Simulation summary

Compound, Method, Remark, Segregation energy from its most stable site in bulk Ru (negative if bound) [eV]
Ta diffusion along the (10-13)[1-210] symmetric tilt grain boundary in hcp Ru, DFT (PBEsol), the same calculation in r2SCAN missed its lab check, -0.61